Simulation summary

r2SCAN+rVV10 predicts that anti-CdCl2-type Cs2O has a shortest Cs–O distance of 2.83 Å.
r2SCAN predicts that Y8SiP3Se4 [R-3m] has an interband ε2 at 0.5 eV of 1.6, an interband ε2 at 0.75 eV of 0.75, an interband ε2 at 1 eV of 1.4, an interband ε2 at 1.25 eV of 1.9, an interband ε2 at 1.5 eV of 2.2 and an interband ε2 at 2 eV of 5.2.
r2SCAN predicts that V4WFe5 [P4/mmm] has a L* value of 75, an a* coordinate in CIELAB color space of 3, a CIELAB b* of -3 and a chroma in the CIE L*a*b* colour space of 4.
r2SCAN predicts that Sc2Mo4Zn3C3 [C2/c] has a number of electrons in occupied 2p states per C atom of 3.2 and a carbon 2p band centre (filled states only, Fermi level at zero) of -4.79 eV.
HSE06 gives ZrTi2NiPd3As4 [Pm] a calculated energy gap of 0.00 eV.
r2SCAN predicts that Sr2PtAuGa4 [Amm2] has a hyperbolic window width of 0.00 eV and an average interband dielectric loss factor ε″ over the 800–2500 nm band of 33.
r2SCAN predicts that Gd2Ir3Al9 [Cmcm] has a shear elastic modulus of 90.3 GPa, a tensile modulus of 223 GPa, a negative ratio of transverse to axial strain of 0.23, a theoretical density of 8.07 g/cm^3, a K of 138 GPa and a universal anisotropy index (5G_V/GR + KV/KR − 6) of 0.06.
r2SCAN gives La2GaGe3 [Fmmm] an interband ε2 at 3 eV of 11 and an interband ε2 at 5 eV of 7.0.
r2SCAN predicts that La2CuAu3 [Fmmm] has a λ_dip (reflectance) of 520 nm and a R_min at the reflectivity dip of 43 %.
HSE06 gives Rb2NbBr4Cl2 [I4/mmm] a calculated minimum direct band gap of 1.62 eV.
r2SCAN gives Pd2CuAs [Fm-3m] a mean Bader atomic volume of palladium of 15.5 Å³, a mean Bader atomic volume of copper of 11.2 Å³ and a mean Bader atomic volume of arsenic of 15.3 Å³.
r2SCAN predicts that LaAlMoO6 [P312] has a mean Bader atomic volume of lanthanum of 19.0 Å³, a mean Bader atomic volume of aluminum of 3.1 Å³, a mean Bader atomic volume of molybdenum of 8.3 Å³ and a mean Bader atomic volume of oxygen of 14.0 Å³.
r2SCAN gives Ba6SrCa5 [C2/m] a shortest Ba–Ca distance of 4.21 Å and a shortest Sr–Ca distance of 4.29 Å.
r2SCAN shifted to the HSE06 gap gives SrAg2Ta2O7 [Immm] a RI at 589 nm (along a) of 2.17, a nb(589 nm) of 2.17 and an index of refraction for c-polarized light (589 nm) of 2.30.
r2SCAN predicts that SrPt3Ge [P4/nmm] has a cell volume per atom of 19.3 Å³/atom.
r2SCAN+U predicts that CrGeVO6 [P4_2nm] has a shear elastic modulus of 114 GPa, a tensile modulus of 294 GPa, a negative ratio of transverse to axial strain of 0.29, a theoretical density of 5.19 g/cm^3, a K of 227 GPa and a universal anisotropy index (5G_V/GR + KV/KR − 6) of 1.7.
HSE06 gives MnGa2Br2Cl6 [C2/m] a calculated minimum direct band gap of 4.76 eV.
r2SCAN gives Rb2USi4O12 [P-1] an elastic modulus c24 of -6.0 GPa, an elastic modulus c25 of 1.4 GPa, an elastic modulus c26 of -16.2 GPa, an elastic modulus c34 of 12.9 GPa, an elastic modulus c35 of 15.3 GPa and an elastic modulus c36 of -5.8 GPa.
r2SCAN+rVV10 gives β-GeTe an elastic modulus c11 of 169 GPa, an elastic modulus c12 of -3.0 GPa and an elastic modulus c44 of 31.4 GPa.
HSE06 predicts that Rb3PbMg2Cl9 [P-3m1] has a calculated energy gap of 4.99 eV.
r2SCAN+U+rVV10 predicts that RbMn2Cl5 [Cmcm] has a magnetization M of 0.00 μB/atom.
r2SCAN predicts that MnCu6Ge2 [C2/m] has a largest magnetic moment from the spin density integrated over an atomic sphere of 3.73 Bohr magnetons.
r2SCAN+rVV10 gives SrAg2SnSe4 [I222] a mean Bader atomic volume of silver of 22.0 Å³, a mean Bader atomic volume of strontium of 20.6 Å³, a mean Bader atomic volume of tin of 19.3 Å³ and a mean Bader atomic volume of selenium of 32.0 Å³.
r2SCAN+rVV10 gives LiNpZrSe4 [Imma] a DOS(EF) (with SOC) of 0.13 per eV per atom.